According to r²SCAN+rVV10, an unsupported (001) nanosheet comprising 8 cationic layers of orthorhombic Pca21-Hf₀.₅Zr₀.₅O₂ (2 F in place of one O at a substitution density of 2 per 26 Å² on each surface, polar axis [001], Hf and Zr occupying alternate planes, face polarity assigned from the original cut) (remark: not checked against measurements; the film left that phase as it relaxed, and what it became depends on the search) has an effective coordination number in cation layer 1 (counted from the polarization's positive face) of 6.9, an effective coordination number in cation layer 2 (counted from the polarization's positive face) of 6.8, an effective coordination number in cation layer 3 (counted from the polarization's positive face) of 6.7, an effective coordination number in cation layer 4 (counted from the polarization's positive face) of 6.7, an effective coordination number in cation layer 5 (counted from the polarization's positive face) of 6.7 and an effective coordination number in cation layer 6 (counted from the polarization's positive face) of 6.7.
At the r²SCAN+rVV10 level, an unsupported (010) nanosheet comprising 6 cationic layers of orthorhombic Pca21-ZrO₂ (polar c axis, bare surfaces) (remark: not checked against measurements) shows an effective coordination number in cation layer 1 (counted from the surface, mean of both faces) of 5.4, an effective coordination number in cation layer 2 (counted from the surface, mean of both faces) of 6.8 and an effective coordination number in cation layer 3 (counted from the surface, mean of both faces) of 6.8.
According to r²SCAN+rVV10, a free-standing (101) film of 8 cation layers cut from polar orthorhombic (Pca21) HfO2 (polar axis c, with 2 × (O replaced by 2 F) on each face per 36 Å² cell) (remark: not checked against measurements; it may have no barrier to the lower form; only metastable) has an effective coordination number in cation layer 1 (counted from the polarization's positive face) of 5.4, an effective coordination number in cation layer 2 (counted from the polarization's positive face) of 6.8, an effective coordination number in cation layer 3 (counted from the polarization's positive face) of 6.5, an effective coordination number in cation layer 4 (counted from the polarization's positive face) of 6.6, an effective coordination number in cation layer 5 (counted from the polarization's positive face) of 6.3 and an effective coordination number in cation layer 6 (counted from the polarization's positive face) of 6.3.